DFT results

Q: What does GGA-PBEsol give for a Zn_Cr center (site 1 of 2) in Cr2 Mn1 Se6 Ti1 (R3, no. 146) (substitution level 1/6)?
A: The ΔE_sub is 0.50 eV.